| crystal | functional | remark | result |
|---|---|---|---|
| Ti(0001) on Al-ended Ti2AlN(0001) (211 MAX structure) | r2SCAN+rVV10 | - | interfacial separation 2.25 Å |
| Ge(001)–PtCoO₂ interface | r2SCAN meta-GGA | - | energy per unit interface area -1.70 J/m² |
| Si(111)–C₄₉-TiSi₂ interface, with interfacial Ge | r2SCAN with HSE06 band edges | this method failed its lab check | n-type Schottky barrier 0.45 eV; p-type Schottky barrier 0.67 eV |
| γ′-Cu₃Al(001)/hexagonal SrCuAs(0001) | r2SCAN+rVV10 | this method failed a lab check: work of separation | interfacial work of separation 1.18 J/m² |